Simulation summary

CoTi2S4 (space group Fd-3m) by r2SCAN -> total magnetic moment per atom 0.14 μB/atom
Rb2BiNpSe4 (space group P2/m, #10) by r2SCAN+rVV10 -> total magnetic moment per atom 0.00 μB/atom
Li2Cu2UTe4 (space group C2/m) by r2SCAN+rVV10 -> total magnetic moment per atom 0.00 μB/atom
NpBrClF (space group R3m, #160) by r2SCAN+rVV10 -> total magnetic moment per atom 1.00 μB/atom
YCu6O8Cl (space group Fm-3m) by r2SCAN -> total magnetic moment per atom 0.12 μB/atom
Tl2NiCl5 (space group P4/mmm, #123) by r2SCAN+U+rVV10 -> total magnetic moment per atom 0.00 μB/atom
Sc7AsS5 (space group Cmcm, #63) by r2SCAN -> total magnetic moment per atom 0.05 μB/atom
ReH2Cl6 (space group C2/c, #15) by r2SCAN+rVV10 -> total magnetic moment per atom 0.00 μB/atom
Mg4MnTe5 (space group I-4, #82) by r2SCAN+rVV10 -> total magnetic moment per atom 0.00 μB/atom
Ba6As3O2 (space group I4/mmm) by r2SCAN+rVV10 -> total magnetic moment per atom 0.00 μB/atom
Rb2CeNp2S6 (space group C2/m, #12) by r2SCAN+rVV10 -> total magnetic moment per atom 0.73 μB/atom
Ti3RhGa2 (space group P4/mmm) by r2SCAN -> total magnetic moment per atom 0.00 μB/atom